First-principles data

Q: What does r2SCAN+rVV10 shifted to the HSE06 gap give for KAg2SbS4 [I-42m]?
A: The refractive index at 589 nm (across c) is 2.81 and the refractive index at 589 nm (along c) is 2.51.

Q: What does r2SCAN+rVV10 give for Cs3Nd2ErSe6 [C2/m]?
A: The mean electron mass is 0.49 electron masses.

Task: estimate the r²SCAN result for TiRh2Zn [P4/mmm].
Answer: plasma frequency 2.55 eV, rms Fermi velocity 5.34 ×10⁵ m/s, resistivity times mean free path 42.3 ×10⁻¹⁶ Ω m², lowest plasma frequency 2.33 eV, highest plasma frequency 2.95 eV and resistivity times mean free path along best axis 32.3 ×10⁻¹⁶ Ω m²

Task: estimate the r²SCAN result for Sr2Pd3In2 [C2/m].
Answer: mean Bader basin volume (Sr) 20.0 Å³, mean Bader basin volume (Pd) 25.3 Å³ and mean Bader basin volume (In) 25.6 Å³

Task: estimate the r²SCAN result for RbCdHfF7 [Cmcm].
Answer: nearest neighbours (Hf–F) 2.01 Å, nearest neighbours (Cd–F) 2.24 Å and nearest neighbours (Rb–F) 2.96 Å

Task: estimate the r²SCAN result for Sc3Ni2Al4 [P-6].
Answer: energy of formation -0.6 eV per atom

Q: What does r²SCAN give for Ta13Mo3 [Amm2]?
A: The volume is 18 Å³ per atom.

Task: estimate the r²SCAN result for La2AgZn4Al3 [P-4m2].
Answer: reflectance (450 nm) 55 %, reflectance (550 nm) 57 %, reflectance (633 nm) 57 % and reflectance (650 nm) 57 %